Computed values

* a-InGaZnO (In:Ga:Zn = 10:1:1), Ga atom (bonded to 5 O; 1.35 Å from the defect) at an O vacancy (charge +2; the missing O was bonded to 2 In and 1 Ga; nearest metals Ga at 1.3 Å, In at 2.4 Å, In at 2.5 Å, Zn at 2.9 Å and In at 3.3 Å): HSE06 on r²SCAN geometries (remark: such values missed their lab check; a learned potential made the glass; includes a lasting rearrangement of the glass) C_Q (e²qQ/h) of ⁷¹Ga -20.3 MHz
* monoclinic Ga<sub>2</sub>O<sub>3</sub>, Zn at the Ga position adjacent to Li in an interstitial position, charge +2, spin 1, on the Ga site with 4 O at a mean 1.84 Å, about Cs symmetry, nucleus: O with 1 Li at 1.89 Å and 2 Ga at 1.89 to 2.02 Å, with the most spin, mean of 2 alike: HSE06 integrated p spin density inside the atomic PAW sphere 0.636 electrons
* hydroxylated (-111)-oriented monoclinic HfO<sub>2</sub> surface with 2.3 × 10¹⁴ terminal and 2.3 × 10¹⁴ bridging OH per cm², band of the Si-O stretch of O bonded to two Hf and Si (one mode per cell) at the reacting site after the step O-H* + SiMe3(NMe2) → O-SiMe3* + HNMe2, lateral cell size 1.3 nm²: PBEsol (remark: not checked against measurements; the product may have lower forms; rough, from few k-points) integrated IR absorption intensity per cell, summed over both in-plane polarisations 6.8 km/mol
* a Si vacancy near the interface of Si4O5N2 on Si(001), 5.1 Å into the Si from interface 1, at a site bonded to 4 Si, Fermi level at the VBM of Si, against Si: HSE06 (remark: one site in one model; a nearby site is lower; a lower state of another sort isn't counted; not checked against measurements) formation energy of the defect with charge q = 0 2.51 eV